DFT results

crystal & space group & system & method & remark & result \\
\hline
MgSc2Co & P4/mmm & - & PBEsol & - & atomic volume 19.0 Å³/atom \\
Co2Pt3Cu(101) surface & P4/mmm & 7.8 Å thick film & PBEsol+DMFT & - & max. long-lived d moment (PM state) 1.818 Bohr magnetons; maximum instantaneous local moment of a d shell 1.990 Bohr magnetons \\
Ru2Rh3Pt2 & C2/m & - & LDA & - & density of states within about 0.4 eV of the Fermi energy 1.247 states/eV per atom \\
AgCuIn2Te4 & I-42m & - & r2SCAN & - & calculated Eg 0.21 eV \\
VHfTaC3(100) surface & I4mm & 4.7 Å thick film & r2SCAN+rVV10 & - & electron work function 4.04 eV \\
RhPCl2 & P3m1 & sheet, 2 layers & HISS & doubtful & VBM depth below vacuum 8.31 eV \\
Mg4ZnSTe3Se & P1 & - & HSE06 & - & median of the energy distribution of optical transitions 6.306 eV; energy relative to the composition-weighted average of Mg4ZnSSe4 and Mg4ZnSTe4 in their P1 forms 9.894 meV atom⁻¹ \\
rhombohedral LaGaO3 & R-3c & Hg substituting for Ga, 1 in 6 & SCAN+rVV10 & - & net μ_spin per cell 1 Bohr magnetons; largest atomic spin magnetic moment 0.204 Bohr magnetons \\
Sc2AgGa & P4/mmm & - & PBEsol & - & atomic volume 18.8 Å³/atom \\
In2AlN3(10-10) surface & P-3m1 & 10.9 Å thick film & r2SCAN+D3(BJ) & - & calculated Eg 0.00 eV \\
In3Ga5Sb8 & Pmm2 & tin-for-antimony substitution (site 2 of 6), 1 of 16 replaced & PBEsol & - & calculated occupied-unoccupied gap 0.000 eV \\
HfIr2Zn(110) surface & Fm-3m & 11.0 Å thick film & PBEsol & - & γ_surf 2.32 J/m2 \\
GeC2N4 & Pn-3m & - & HSE06 & - & atomic volume 22.9 Å³/atom \\
Hf3Zr2N4(110) surface & C2/m & 9.0 Å thick film & SevenNet-l3i5 (machine-learned potential) & - & γ_surf 1.82 J/m2 \\
Ti3TaNb2Ru6 & P-3m1 & neutral titanium on the niobium site, 36 atoms per supercell, pure elements as reference & r2SCAN+SOC & - & E_f -1.35 eV \\
Sr2Ca2SbBiO & I4mm & (100) surface, 4.8 Å film & r2SCAN+rVV10 & - & conduction band minimum below the vacuum level 2.43 eV \\
IrCo7Ni2(100) surface & C2/m & 12.5 Å thick film & PBEsol & - & density of states within about 0.2 eV of the Fermi energy 1.294 states/eV per atom; spin polarization ratio near the Fermi energy -57.64 %; largest atomic spin magnetic moment 1.904 Bohr magnetons \\
TiNb3C2N2 & I4/mmm & neutral nitrogen self-interstitial, 32 atoms per supercell, pure elements as reference & HSE06 & doubtful: it includes the strain energy of another functional's geometry & E_f 3.22 eV \\
Ga2Al2PSb3 & Pmm2 & - & r2SCAN & - & direction-averaged hole mass mh (harmonic mean) 0.284 m0; G_VRH 37.20 GPa; Young's modulus E in the Hill approximation 92.71 GPa; ν (Hill average) 0.246; theoretical Vickers hardness (Hv, empirical model) 5.618 GPa; speed of sound (longitudinal, polycrystalline) 4.914 km/s \\
PtIn5(100) surface & P2_1/m & 8.3 Å thick film & r2SCAN & - & density of states within about 0.4 eV of the Fermi energy 0.457 states/eV per atom \\
NiAu7 & Fm-3m & platinum-for-gold substitution (next to 10 Au and 2 Ni), 1 of 28 replaced & WC & doubtful & density of states within about 0.4 eV of the Fermi energy 0.552 states/eV per atom \\
MgZn7S5Se3 & P3m1 & neutral zinc monovacancy (site 3 of 7), cell size N_atoms = 48 & PBEsol & - & calculated maximum bandgap in the neighbourhood of the Fermi energy 1.398 eV; calculated occupied-unoccupied gap 0.000 eV \\
Nb5SnGe2 & Fmmm & tungsten-for-niobium substitution (site 2 of 3), 1 of 20 replaced & PBEsol & - & density of states within about 0.4 eV of the Fermi energy 0.489 states/eV per atom \\
Bi3PS3 & P2_1/m & chlorine-for-sulfur substitution (site 2 of 3), 1 of 12 replaced & r2SCAN & - & unit-cell parameter a 8.039 Å; cell length b 4.166 Å; c-axis length 11.51 Å; average distance from the dopant site to its 3 nearest neighbors 2.960 Å; ΔV_atom/V_atom -1.062 % \\